Calculated properties

Crystal & Case & Theory & Remark & Result \\
\hline
amorphous Al2O3 between TaN(001) electrodes with 4.8 more O per nm² & Ta atom (bonded to 6 N at 2.18 to 2.34 Å and 2 Ta at 2.77 to 2.82 Å; 2.3 Å into the electrode from the electrode's outer plane) in a stack & r²SCAN ΔSCF & atoms' shifts narrowly missed their lab check; one small model of the interface; the stack has a lower, rebuilt form & Ta 4f binding-energy shift from gaseous TaF$_{5}$ (Fermi-level reference for the solid, vacuum-level reference for the gas) -12.10 eV; Ta 4f chemical shift from the mean binding energy in the electrode interior -0.36 eV \\
amorphous SiO2 between TaN(001) electrodes with 4.0 more O per nm² & Ta atom (bonded to 1 O at 1.97 Å and 5 N at 2.13 to 2.40 Å; in the electrode's outer plane) in a stack & PBEsol ΔSCF on r²SCAN geometries & atoms' shifts narrowly missed their lab check; one small model of the interface & Ta 4f binding-energy shift from gaseous TaF$_{5}$ (Fermi-level reference for the solid, vacuum-level reference for the gas) -10.77 eV; Ta 4f chemical shift from the mean binding energy in the electrode interior 0.58 eV; initial-state contribution to the Ta 4f core-level shift relative to the mean line inside the electrode 0.52 eV; final-state (screening) contribution to the Ta 4f binding-energy shift, referenced to the electrode-interior average 0.06 eV \\
amorphous HfO$_{2}$ layer between (001)-oriented TaN electrodes with an additional 4.8 oxygen atoms per square nanometre & Ta atom (bonded to 5 N at 2.17 to 2.27 Å and 1 Ta at 2.85 Å; 2.1 Å from the defect's centre; 4.5 Å into the electrode from the electrode's outer plane) at an N vacancy (4.4 Å into the electrode from the electrode's outer plane) in a stack & LAK ΔSCF on r²SCAN geometries & atoms' shifts narrowly missed their lab check; one small model of the interface; the stack has a lower, rebuilt form & Ta 4f binding-energy shift from gaseous TaF$_{5}$ (Fermi-level reference for the solid, vacuum-level reference for the gas) -12.08 eV; Ta 4f XPS chemical shift from the mean line of the electrode interior in the defect-free stack -0.30 eV \\